DFT results

| compound | symmetry | method | energy of formation [eV/atom] |
|---|---|---|---|
| InGaAl3Sb5 | #160 | PBEsol | -0.10 |